Calculated properties

We ran HSE06-D3(BJ)//r2SCAN+rVV10 on the reaction [C6H5N]H* + Ru(EtCp)2 → [C6H5N]Ru(EtCp)* + EtCpH (Ru(EtCp)2 = bis(ethylcyclopentadienyl)ruthenium) at a full inhibitor layer of aniline (bound by aniline → C6H6N* + H*; 1.4 per nm²), less one molecule per cell, on dried amorphous SiO2, with strained, exposed Si and 1.4 free OH per nm² (1.45 nm² cell) (remark: not checked against measurements; crowded by its periodic images; one patch of a glass that a learned potential made; the slab has a lower form) and found that its E_a from the adsorbed state is 3.18 eV.
We ran rev-vdW-DF2//r2SCAN+rVV10 on the reaction Mo(PhEt)2 → Mo(PhEt)* + PhEt (Mo(PhEt)2 = bis(ethylbenzene)molybdenum) on amorphous MoO3 with 4.1 OH/nm² (model of the native oxide on Mo) (1.46 nm² cell) (remark: r2SCAN+rVV10 missed its lab check on barriers; a lower path may exist; from a constrained structure, not a true saddle; one patch of a glass that a learned potential made) and found that its E_a from the adsorbed state is 0.84 eV and its transition-state energy relative to the separated reactants is -1.44 eV.
We ran optB88-vdW//r2SCAN+rVV10 on the reaction O-H* + CoCp(CO)2 → O-Co(CO)2* + CpH (CoCp(CO)2 = dicarbonyl(cyclopentadienyl)cobalt) on amorphous HfO2 surface bearing 6.7 OH groups per nm² (1.19 nm² cell) (remark: r2SCAN+rVV10 missed its lab check on barriers; one patch of a glass that a learned potential made; other bonds change too; the saddle may be that of another motion) and found that its E_a from the adsorbed state is 1.79 eV and its transition-state energy relative to the separated reactants is 0.76 eV.
When the reaction MoO2Cl2 → MoOCl2* + O* on Cu(100) with 0.5 ML Cl in fourfold hollows, c(2×2) (1.01 nm² cell) is calculated with r2SCAN+rVV10 (remark: this method missed its lab check on barriers), the E_a from the adsorbed state is 1.90 eV and the transition-state energy relative to the separated reactants is 1.47 eV.
When the reaction CoCp(CO)2 → Co(C5H5)(CO)* + CO (CoCp(CO)2 = dicarbonyl(cyclopentadienyl)cobalt) on TiN(111), with a full layer of O in the places of the next N, and H on one O in three (0.93 nm² cell) is calculated with optB88-vdW//r2SCAN+rVV10 (remark: r2SCAN+rVV10 missed its lab check on barriers; a lower path may exist; a structure isn't fully relaxed), the E_a from the adsorbed state is 1.90 eV and the transition-state energy relative to the separated reactants is 0.87 eV.
When the reaction Mo(NtBu)2(NMe2)* + H2 → MoH(NtBu)(NHtBu)(NMe2)* on β-Si3N4(0001) with 6.0 OH and 6.0 NH per nm², carrying the product of O-H* + Mo(NtBu)2(NMe2)2 → O-Mo(NtBu)2(NMe2)* + HNMe2 (1.50 nm² cell) is calculated with HSE06-D3(BJ)//r2SCAN+rVV10 (remark: not checked against measurements; a lower path may exist; the precursor's own reaction is doubtful; the slab has a lower form), the E_a from the adsorbed state is 1.58 eV and the transition-state energy relative to the separated reactants is 1.43 eV.
When the reaction N-H* + MoO2Cl2 → N-MoO2Cl* + HCl on θ-TaN(0001), with a full layer of NH in the places of the next N (0.89 nm² cell) is calculated with optB88-vdW//r2SCAN+rVV10 (remark: r2SCAN+rVV10 missed its lab check on barriers; crowded by its periodic images; its electronic state is in doubt; the adsorbed molecule is an ion), the E_a from the adsorbed state is 0.98 eV.
We ran optB88-vdW//r2SCAN+rVV10 on the reaction Mo(cht)(CO)2* + H2 → MoH(CO)2(cht·H)* on Cu2O(100) with 5.6 bridging OH per nm² (a model of copper's native oxide), carrying the product of Mo(cht)(CO)3 → Mo(cht)(CO)2* + CO (1.43 nm² cell) (remark: not checked against measurements; the reference surface relaxed to a lower form) and found that its E_a from the adsorbed state is 1.25 eV, its transition-state energy relative to the separated reactants is 1.13 eV and its energy of the adsorbed products relative to the separated reactants is 0.57 eV.
We ran ωB97M-V//r2SCAN+rVV10 on the reaction Ru(acac)2(CO)2 → Ru(acac)(CO)2* + acac* (Ru(acac)2(CO)2 = bis(acetylacetonato)dicarbonylruthenium) on amorphous TiO2 surface bearing 4.1 OH groups per nm² (1.46 nm² cell) (remark: r2SCAN+rVV10 missed its lab check on barriers; a lower, reacted state exists; one patch of a glass that a learned potential made; the saddle may be that of another motion) and found that its E_a from the adsorbed state is 0.59 eV.
We ran r2SCAN+rVV10 on the reaction Mo(NMe2)4 → Mo(NMe2)3* + NMe2* (Mo(NMe2)4 = tetrakis(dimethylamido)molybdenum) on amorphous WO3 with an OH density of 4.1 nm⁻², as a model of native W oxide (1.46 nm² cell) (remark: this method missed its lab check on barriers; from a constrained structure, not a true saddle; its electronic state is in doubt; one patch of a glass that a learned potential made) and found that its E_a from the adsorbed state is 0.54 eV and its transition-state energy relative to the separated reactants is -1.52 eV.
When the reaction [C6H17N2Si]* + Ru(EtCp)2 → EtCp* + [C6H17N2Si]Ru(EtCp)* (Ru(EtCp)2 = bis(ethylcyclopentadienyl)ruthenium) at a full inhibitor layer of bis(dimethylamino)dimethylsilane (bound by SiMe2(NMe2)2 → SiC6H17N2* + ½ H2; 0.7 per nm²) on bare Co(0001) (1.47 nm² cell) is calculated with optB88-vdW//r2SCAN+rVV10 (remark: not checked against measurements; from a constrained structure, not a true saddle), the E_a from the adsorbed state is 2.40 eV.
We ran RPBE//r2SCAN+rVV10 on the reaction C2H3O2* + H2 → AcOH + H* at a full inhibitor layer of acetic acid (bound by AcOH + OH* → C2H3O2* + H2O; 3.8 per nm²) on disordered RuO2 layer on Ru(0001), with 3.8 OH per nm² (a model of ruthenium's native oxide) (1.57 nm² cell) (remark: r2SCAN+rVV10 missed its lab check on layers' densities and losses; its electronic state is in doubt; one patch of a glass that a learned potential made) and found that its E_a from the adsorbed state is 0.77 eV, its transition-state energy relative to the separated reactants is 1.04 eV, its energy of the adsorbed products relative to the separated reactants is 1.01 eV, its overall reaction energy, separated reactants to separated products is 0.31 eV and its desorption energy of the gaseous by-product is -0.70 eV.